Compound  Space group  Theory  Remark  Result
gallium(I) tetrachloroaluminate  P2_1/c  G₀W₀@r²SCAN (with r²SCAN's spin-orbit coupling added)  -  computed minimum direct band gap (G0W0+SOC) 7.45 eV; computed Eg,dir − Eg (G0W0+SOC) 0.05 eV
(10-1)-oriented digallium pentatelluride surface  C2/m  r²SCAN+rVV10  -  surface energy 0.22 J m-2
Hf2SeS5  Pm  r2SCAN meta-GGA  -  electronic contribution to the dielectric constant from r2SCAN 7.35
As4Se5  P2_1  r2SCAN meta-GGA  -  electronic contribution to the dielectric constant from r2SCAN 7.50
Hf5Bi4  P6_3/mcm  r²SCAN+rVV10  -  shear modulus 37 GPa; tensile modulus 98 GPa
AgBi3O6  P2/m  r²SCANh  without LO-TO splitting  highest optical phonon frequency at Γ 592 cm-1
chalcopyrite silver gallium telluride  -  Kwant, on bands from HSE06 with spin-orbit coupling  -  J_peak (forward tunnelling) 5.4 log₁₀ of A/cm²; zero-bias tunnelling resistance-area product R0A -6.56 log₁₀ of Ω cm²; tunneling current density at 0.3 V reverse bias 6.3 log₁₀ of A/cm²
Sr2Rh5B4  Fmmm  r²SCAN, with independent particles  -  k_film(365 nm) 2.03; film RI at 365 nm 2.36
CaMnSi  P4/nmm  HSE06 hybrid DFT  -  phonon MFP at 50% of cumulative κL at 300 K from the HSE06 Boltzmann transport equation 44.5 nm; 4-phonon scattering normalised by total scattering for heat-transporting modes at 300 K (phonon Boltzmann equation, HSE06 hybrid DFT) 4.4 %
Ag2MgGeO4  I-4  perturbation theory (r²SCAN)  -  high-frequency dielectric constant used as input to AMSET 4.1
Ca3Pd2Ga2  Pbcm  r2SCAN meta-GGA  -  mean interband contribution to Im ε between 800 and 2500 nm 43.5; volume-normalized absorption cross-section of a small spherical particle in water, averaged over λ = 700–1350 nm 4.1 μm² per μm³; volume-normalized absorption cross-section of a small spherical particle in water, averaged over λ = 400–700 nm 32.1 μm² per μm³
Pd3S2  R32  r2SCAN meta-GGA  -  bulk modulus B0 113 GPa